Computed values

DD-PBE0 predicts that Cl on O's site in amorphous In-Ga-Zn oxide (In:Ga:Zn = 1:3:2) (at an O site originally bonded to Ga at 1.82 Å, Zn at 1.99 Å, Zn at 2.00 Å, Zn at 2.02 Å) (remark: a learned potential made the glass; not checked against measurements; one site in one model) has a Fermi level, counted upwards from the conduction band minimum, at which the ion takes two electrons and parts into a neutral O vacancy and a distant ion (charge +1) of -0.54 eV. DD-PBE0 predicts that a substitutional fluorine impurity (F_O) in amorphous InGaZnO4 prepared by melt quenching at 3 K/ps (O position, pre-defect bond distances (Å): 1.85 (Ga), 1.97 (Zn), 2.14 (Zn), 2.21 (In)) (remark: a learned potential made the glass; not checked against measurements; one site in one model) has a Fermi level, counted upwards from the conduction band minimum, at which the ion takes two electrons and parts into a neutral O vacancy and a distant ion (charge +1) of 0.35 eV. HSE gives fluorine incorporated in place of oxygen in an amorphous In-Ga-O network (In-to-Ga ratio of 1 to 5) (in place of an O atom that had two Ga neighbors at 1.87 and 1.89 Å and one In neighbor at 2.13 Å) (remark: a learned potential made the glass; not checked against measurements; one site in one model) a Fermi level, counted upwards from the conduction band minimum, at which the ion takes two electrons and parts into a neutral O vacancy and a distant ion (charge +1) of 0.41 eV.